DFT results

Within DFT (LDA), ScCr2Te4 (C2/m) (remark: doubtful: it includes the strain energy of another functional's geometry) is found to have a heat of formation of -0.40 eV per atom.
Within DFT (r2SCAN), the Sc5GeSe5 (100) surface (C2/m) (11.4 Å film) is found to have a DOS within ~0.2 eV of EF of 0.350 states/eV per atom.
Within rVV10, Au substituting for Pt (9-fold site) in HfPtAl (P-62c) (1 in 12) is found to have a DOS within ~0.4 eV of EF of 0.402 states/eV per atom.
Within DFT (r2SCAN), neutral antisite Mg on the Sr sublattice (Mg_Sr) (next to 8 Mg, 5 Sr and 1 Y) in Sr3Mg4Y (P4/mmm) (32-atom cell) is found to have an average outward displacement of the defect's nearest neighbors of -0.177 Å and a maximum atomic displacement in the host lattice of 0.526 Å.
Within hybrid DFT (HSE06), the WSb2S (010) surface (C2/m) (6.4 Å film) is found to have a DOS within ~0.2 eV of EF of 0.287 states/eV per atom.
Within hybrid DFT (HSE06), a neutral W vacancy defect (Vac_W) in WTiSiGe3 (C2) (36-atom cell) is found to have a DOS within ~0.4 eV of EF of 0.291 states/eV per atom.
Within DFT-PBEsol, the ZrMnGe (010) surface (Pnma) (3.7 Å film) is found to have a magnetic moment per atom of 0.89 μB per atom.
Within DFT-PBEsol, a neutral Sn vacancy (site 2 of 2) in Ca9Sn3O2 (P-3m1) (28-atom cell, from the pure elements) is found to have an energy of formation of 3.98 eV.
Within DFT-PBEsol, the Fe3Pt2Ni (110) surface (P4/mmm) (7.5 Å film) is found to have a mean distance to the closest neighbouring atom of 2.495 Å, a z_max − z_min of the slab's atomic positions of 5.678 Å and a shortest nearest-neighbor distance of 2.354 Å.
Within DFT-PBEsol, neutral antisite As on the Zr sublattice (As_Zr) (15-fold site) in HfZr2Pd4As4 (P1) (33-atom cell, from the pure elements) is found to have an energy of formation of 3.31 eV.
Substitutional Sn on the Al site (Sn_Al) in MgAlB4 (P6/mmm) (1 in 4) was studied in DFT (r2SCAN), where its cell parameter a equals 3.062 Å, its lattice parameter c equals 6.830 Å, its doped-site bond distance d_avg, averaged over the 12 nearest neighbours equals 2.447 Å and its change in cell volume per atom equals 4.142 %.
CaSn2 (R-3m) was studied in MS0 (remark: doubtful: it includes the strain energy of another functional's geometry), where its heat of formation equals -0.50 eV per atom.